crystal; case; theory; remark; nuclear quadrupole coupling constant C_Q of ²H [MHz]; η_Q
a-InGaZnO4 (cooling rate 3 K/ps); "H atom (of a hydroxyl; nearest O at 0.971 and 2.08 Å; its O has Ga at 1.92 Å (which has 5 O), In at 2.18 Å (5 O)) at interstitial H (charge -1; as a hydroxyl; nearest metals Ga at 2.4 Å, In at 2.7 Å, Ga at 2.7 Å, In at 2.9 Å and Ga at 3.2 Å)"; LAK on r2SCAN geometries; "such values missed their lab check, which had only other elements; a learned potential made the glass; it may ionize in a larger cell; metals trap two of the electrons, and in HSE06 such forms are almost never as stable as charge +1"; 0.276; 0.09